Computed values

[r²SCAN] orthorhombic hafnium carbodiimide (Hf(CN2)2) in No. 60, point defect He_i: Δμ_tot of the cell upon incorporation of a single He atom = 0.00 μ_B